DFT results

At the r2SCAN+rVV10 level, bismuthinite (bismuth trisulfide) shows a formation energy of -0.5 eV per atom. As measured, it has a formation enthalpy of -143 kJ/mol (298 K).